Crystal & Symmetry & Method & Remark & Deinsertion voltage for the most easily removed lithium atom [V] & E$_b$ of the most loosely bound Li atom [eV] \\
\hline
lithium neodymium tin oxide (LiNdSn$_2$O$_6$) & Pmc2$_1$ & r2SCAN & may include the filling of a band & 5.44 & 5.44 \\